First-principles data

AgScZn2 in Fm-3m was studied in r²SCAN-L, where its formation enthalpy equals -0.25 eV atom⁻¹.
Within BEEF-vdW, GeNbTi in Pmmn (remark: doubtful: it includes the strain energy of another functional's geometry) is found to have a formation enthalpy of -0.45 eV atom⁻¹.
Within LDA, AlO6Pb2Ta in Pmm2 (remark: doubtful: it includes the strain energy of another functional's geometry) is found to have a formation enthalpy of -2.52 eV atom⁻¹.
Al3InPSb3 in R3m was studied in PBEsol+SOC (remark: doubtful: it includes the strain energy of another functional's geometry), where its formation enthalpy equals -0.14 eV atom⁻¹.
Li2GeF6 in P-31m was studied in r2SCAN, where its formation enthalpy equals -2.98 eV atom⁻¹.
Within LDA, Br3Cl3Cs2Ga2 in P1 (remark: doubtful: it includes the strain energy of another functional's geometry) is found to have a formation enthalpy of -1.57 eV atom⁻¹.
Ag3As2K3 in R-3m was studied in MACE-MPA-0 (machine-learned potential), where its formation enthalpy equals -0.37 eV atom⁻¹.
Within PET-OMat-S (machine-learned potential), Mo3Ti in Cmcm is found to have a formation enthalpy of -0.10 eV atom⁻¹.
AgIrPt2 in Pmmm was studied in r2SCAN, where its formation enthalpy equals 0.13 eV atom⁻¹.
Hf3MoC4 in Cmmm was studied in SOGGA, where its formation enthalpy equals -0.77 eV atom⁻¹.
Within SevenNet-l3i5+D3(BJ) (machine-learned potential), CsAgO2 in C2/c is found to have a formation enthalpy of -0.65 eV atom⁻¹.
Within SCAN, Bi2ILaO4 in P4/mmm is found to have a formation enthalpy of -2.08 eV atom⁻¹.
Within optB88-vdW, Au3SeTaTe3 in R3m is found to have a formation enthalpy of -0.14 eV atom⁻¹.
MgZrPdCu in F-43m was studied in MS2, where its formation enthalpy equals -0.41 eV atom⁻¹.
Pd6In3Mg2Ga in Cmmm was studied in PBEsol, where its formation enthalpy equals -0.62 eV atom⁻¹.
Al2C in P63/mmc was studied in LDA, where its formation enthalpy equals -0.01 eV atom⁻¹.
AgPt7 in Fm-3m was studied in LAK (remark: doubtful: it includes the strain energy of another functional's geometry), where its formation enthalpy equals 0.01 eV atom⁻¹.
Within LDA, As4SiSnZn2 in I-4 is found to have a formation enthalpy of -0.16 eV atom⁻¹.
Al3NP2 in C222 was studied in r²SCAN+SOC (remark: doubtful: it includes the strain energy of another functional's geometry), where its formation enthalpy equals -0.81 eV atom⁻¹.
CsRbLiAlH6 in P3m1 was studied in PET-OMat-S (machine-learned potential), where its formation enthalpy equals -0.30 eV atom⁻¹.
I4SeTl2 in I4/mmm was studied in SCAN (remark: doubtful: it includes the strain energy of another functional's geometry), where its formation enthalpy equals -0.52 eV atom⁻¹.
Within PBEsol+D3(BJ), Br5CaClPb2 in Cm (remark: doubtful: it includes the strain energy of another functional's geometry) is found to have a formation enthalpy of -1.54 eV atom⁻¹.
NbZrCu2 in P4mm was studied in PBEsol, where its formation enthalpy equals 0.02 eV atom⁻¹.
Ru3IrNi2 in P3m1 was studied in RPA@PBEsol (remark: doubtful: it includes the strain energy of another functional's geometry), where its formation enthalpy equals 0.03 eV atom⁻¹.
Within BLYP, Mg4O5S3 in R3 is found to have a formation enthalpy of -1.52 eV atom⁻¹.
Within HSE06, BaF4Pb in P4/mmm (remark: doubtful: it includes the strain energy of another functional's geometry) is found to have a formation enthalpy of -3.23 eV atom⁻¹.
Within r2SCAN, ScNbC2 in R-3m is found to have a formation enthalpy of -0.81 eV atom⁻¹.
Ag2I6Te in R-3 was studied in r2SCAN (remark: doubtful: it includes the strain energy of another functional's geometry), where its formation enthalpy equals -0.38 eV atom⁻¹.
Within LDA, GaMgRu in I4mm is found to have a formation enthalpy of -0.23 eV atom⁻¹.
Within WC, C4Si3Ti in Amm2 (remark: doubtful: it includes the strain energy of another functional's geometry) is found to have a formation enthalpy of -0.13 eV atom⁻¹.
Al2In3Sb5 in Cm was studied in PBEsol, where its formation enthalpy equals -0.09 eV atom⁻¹.
Within PBEsol, NiWSe4 in P2/c is found to have a formation enthalpy of -0.23 eV atom⁻¹.